DFT results

We ran r2SCAN+rVV10 on polar orthorhombic (Pca2_1) ZrO$_2$, Y on 12.5% of cation sites, Ge on 6.25% of cation sites, compensating O vacancies on 3.12% of O sites (zero stress, one Zr$_{26}$Y$_4$Ge$_2$O$_{62}$ special quasirandom structure (SQS)) (remark: not checked against measurements; the polar phase is strongly distorted) and found that its isotropic aggregate bulk modulus, (K$_V$ + K$_R$)/2 is 188 GPa and its isotropic aggregate shear modulus, (G$_V$ + G$_R$)/2 is 82 GPa.

When Nb,N-codoped polar orthorhombic ZrO$_2$ (Pca2₁) with Nb on 12.5% of cation sites and N on 6.25% of anion sites (zero stress, one Zr$_{28}$Nb$_4$O$_{60}$N$_4$ special quasirandom structure (SQS)) is calculated with PBEsol (remark: not checked against measurements), the isotropic aggregate bulk modulus, (K$_V$ + K$_R$)/2 is 209 GPa and the isotropic aggregate shear modulus, (G$_V$ + G$_R$)/2 is 104 GPa.

We ran r2SCAN+rVV10 on Al/V co-substituted Pca2₁ HfO$_2$ (Al on 6.25% of cation sites, V on 6.25% of cation sites) (zero stress, one Hf$_{28}$Al$_2$V$_2$O$_{64}$ special quasirandom structure (SQS)) (remark: not checked against measurements; uncertain, as one strain is very soft) and found that its isotropic aggregate bulk modulus, (K$_V$ + K$_R$)/2 is 175 GPa and its isotropic aggregate shear modulus, (G$_V$ + G$_R$)/2 is 83 GPa.

We ran HSE06 on Mg-substituted polar orthorhombic ZrO$_2$ with Mg on 6.25% of cation sites and 3.12% of the O sites vacant to compensate it (zero stress, one Zr$_{30}$Mg$_2$O$_{62}$ special quasirandom structure (SQS)) (remark: not checked against measurements) and found that its isotropic aggregate bulk modulus, (K$_V$ + K$_R$)/2 is 193 GPa and its isotropic aggregate shear modulus, (G$_V$ + G$_R$)/2 is 90 GPa.

When Ga,F-codoped polar orthorhombic ZrO$_2$ (Pca2₁) with Ga on 3.12% of cation sites and F on 1.56% of anion sites (zero stress, one Zr$_{31}$GaO$_{63}$F special quasirandom structure (SQS)) is calculated with LDA (remark: not checked against measurements), the isotropic aggregate bulk modulus, (K$_V$ + K$_R$)/2 is 218 GPa and the isotropic aggregate shear modulus, (G$_V$ + G$_R$)/2 is 105 GPa.

We ran PBEsol on La/Ta co-substituted Pca2₁ Hf$_{0.5}$Zr$_{0.5}$O$_2$ (La on 6.25% of cation sites, Ta on 6.25% of cation sites) (zero stress, one Hf$_{14}$Zr$_{14}$La$_2$Ta$_2$O$_{64}$ special quasirandom structure (SQS)) (remark: not checked against measurements) and found that its isotropic aggregate bulk modulus, (K$_V$ + K$_R$)/2 is 204 GPa and its isotropic aggregate shear modulus, (G$_V$ + G$_R$)/2 is 100 GPa.

We ran r2SCAN+rVV10 on Nb,N-codoped polar orthorhombic ZrO$_2$ (Pca2₁) with Nb on 6.25% of cation sites and N on 3.12% of anion sites (zero stress, one Zr$_{30}$Nb$_2$O$_{62}$N$_2$ special quasirandom structure (SQS)) (remark: not checked against measurements) and found that its isotropic aggregate bulk modulus, (K$_V$ + K$_R$)/2 is 207 GPa and its isotropic aggregate shear modulus, (G$_V$ + G$_R$)/2 is 108 GPa.

When t-Hf$_{0.5}$Zr$_{0.5}$O$_2$ (space group P42/nmc) co-doped with 6.25% La and 3.12% Ce on cation sites plus 1.56% compensating V_O per O site (zero stress, one Zr$_{15}$Hf$_{14}$La$_2$CeO$_{63}$ special quasirandom structure (SQS)) is calculated with r2SCAN+rVV10 (remark: not checked against measurements), the isotropic aggregate bulk modulus, (K$_V$ + K$_R$)/2 is 198 GPa and the isotropic aggregate shear modulus, (G$_V$ + G$_R$)/2 is 67 GPa.

When Gd/Ta co-substituted Pca2₁ HfO$_2$ (Gd on 12.5% of cation sites, Ta on 12.5% of cation sites) (zero stress, one Hf$_{24}$Gd$_4$Ta$_4$O$_{64}$ special quasirandom structure (SQS)) is calculated with r²SCAN (remark: not checked against measurements), the isotropic aggregate bulk modulus, (K$_V$ + K$_R$)/2 is 194 GPa and the isotropic aggregate shear modulus, (G$_V$ + G$_R$)/2 is 104 GPa.

We ran PBEsol on polar orthorhombic (Pca21) HfO2 with Al on 3.12% of the cation sites and F on 1.56% of the anion sites (stress-free, one quasi-random Hf31AlO63F cell) (remark: not checked against measurements) and found that its isotropic aggregate bulk modulus, (K$_V$ + K$_R$)/2 is 211 GPa and its isotropic aggregate shear modulus, (G$_V$ + G$_R$)/2 is 109 GPa.

We ran PBEsol on polar orthorhombic (Pca2_1) ZrO$_2$, Y on 3.12% of cation sites, Ga on 3.12% of cation sites, compensating O vacancies on 1.56% of O sites (zero stress, one Zr$_{30}$YGaO$_{63}$ special quasirandom structure (SQS)) (remark: not checked against measurements) and found that its isotropic aggregate bulk modulus, (K$_V$ + K$_R$)/2 is 203 GPa and its isotropic aggregate shear modulus, (G$_V$ + G$_R$)/2 is 92 GPa.

We ran r2SCAN+rVV10 on W:Hf$_{0.5}$Zr$_{0.5}$O$_2$, monoclinic P21/c, with W on 6.25% and compensating vacancies on 3.12% of the cation sites (zero stress, one Zr$_{15}$Hf$_{14}$W$_2$O$_{64}$ special quasirandom structure (SQS)) (remark: not checked against measurements) and found that its isotropic aggregate bulk modulus, (K$_V$ + K$_R$)/2 is 168 GPa and its isotropic aggregate shear modulus, (G$_V$ + G$_R$)/2 is 91 GPa.

We ran r²SCAN on HfO$_2$:Ce (Pca2₁, Ce on 37.5% of cation sites) (zero stress, one Hf$_{20}$Ce$_{12}$O$_{64}$ special quasirandom structure (SQS)) (remark: not checked against measurements; the polar phase is strongly distorted) and found that its isotropic aggregate bulk modulus, (K$_V$ + K$_R$)/2 is 193 GPa and its isotropic aggregate shear modulus, (G$_V$ + G$_R$)/2 is 83 GPa.

When polar orthorhombic (Pca21) ZrO2 with Gd on 6.25% of the cation sites and compensating vacancies on 1.56% of the O sites (stress-free, one quasi-random Zr30Gd2O63 cell) is calculated with r2SCAN+rVV10 (remark: not checked against measurements), the isotropic aggregate bulk modulus, (K$_V$ + K$_R$)/2 is 212 GPa and the isotropic aggregate shear modulus, (G$_V$ + G$_R$)/2 is 97 GPa.

When (Gd, Ta)-codoped t-HfO$_2$ (P42/nmc) with dopants on 6.25% and 6.25% of cation sites, respectively (zero stress, one Hf$_{28}$Gd$_2$Ta$_2$O$_{64}$ special quasirandom structure (SQS)) is calculated with r2SCAN+rVV10 (remark: not checked against measurements; the tetragonal cell is distorted, and is tetragonal only on average), the isotropic aggregate bulk modulus, (K$_V$ + K$_R$)/2 is 199 GPa and the isotropic aggregate shear modulus, (G$_V$ + G$_R$)/2 is 61 GPa.

When thulium-doped tetragonal Hf$_{0.5}$Zr$_{0.5}$O$_2$ (space group P42/nmc) with Tm on 18.8% of its cation sites and compensating vacancies on 4.69% of its O sites (zero stress, one Hf$_{13}$Zr$_{13}$Tm$_6$O$_{61}$ special quasirandom structure (SQS)) is calculated with r2SCAN+rVV10 (remark: not checked against measurements; nearer to cubic than to tetragonal), the isotropic aggregate bulk modulus, (K$_V$ + K$_R$)/2 is 205 GPa and the isotropic aggregate shear modulus, (G$_V$ + G$_R$)/2 is 72 GPa.